Computed values

1. the gas-phase dissociation AsH(OH)⁻ → As(OH) + H⁻: ωB97M-V//ωB97X-D3(BJ) (remark: not checked against measurements) E_diss at 0 K 2.98 eV
2. the gas-phase dissociation CF3CH2⁻ → CF3CH⁻ + H, parent molecule: 2,2,2-trifluoroethyl radical: ωB97M-V//ωB97X-D3(BJ) (remark: not checked against measurements) E_diss at 0 K 4.25 eV
3. gas-phase dissociation SiMe2(NHSiMe3)⁺ → SiMe2⁺ + NHSiMe3: ωB97M-V//ωB97X-D3(BJ) (remark: not checked against measurements) E_diss at 0 K 6.05 eV
4. gas-phase dissociation C6H5F⁺ → C6H4F (SMILES Fc1[c]cccc1) + H⁺, parent molecule: fluorobenzene: ωB97M-V//ωB97X-D3(BJ) (remark: not checked against measurements) E_diss at 0 K 9.39 eV
5. the gas-phase dissociation GaCl2(AsH3)⁻ → GaCl(AsH3)⁻ + Cl: ωB97M-V//ωB97X-D3(BJ) (remark: not checked against measurements) E_diss at 0 K 4.92 eV
6. breakup of the free negative ion MgBr(NH2)⁻ into Mg(NH2) and Br⁻ fragments: ωB97M-V//ωB97X-D3(BJ) (remark: not checked against measurements) E_diss at 0 K 1.58 eV
7. the gas-phase dissociation tBuSH⁻ (in loosely held pieces) → (CH3)2CSH⁻ + CH3, parent molecule: tert-butanethiol: ωB97M-V//ωB97X-D3(BJ) (remark: not checked against measurements; the ion is at best metastable) E_diss at 0 K 2.44 eV
8. the gas-phase dissociation AsF5⁻ → AsF4 + F⁻: ωB97M-V//ωB97X-D3(BJ) (remark: not checked against measurements; unsure, as CCSD(T) disagrees) E_diss at 0 K 3.59 eV
9. gas-phase dissociation FNO⁻ (much stretched) → NF + O⁻: ωB97M-V//ωB97X-D3(BJ) (remark: not checked against measurements) E_diss at 0 K 5.54 eV
10. the gas-phase dissociation S(O)H⁻ → SO⁻ + H: ωB97M-V//ωB97X-D3(BJ) (remark: not checked against measurements) E_diss at 0 K 2.59 eV
11. Si(NCO)4⁻(g) → Si(NCO)3⁻(g) + NCO(g): ωB97M-V//ωB97X-D3(BJ) (remark: not checked against measurements) E_diss at 0 K 2.93 eV
12. gas-phase dissociation BH(NMe3)⁺ → BH + NMe3⁺: ωB97M-V//ωB97X-D3(BJ) (remark: not checked against measurements) E_diss at 0 K 3.07 eV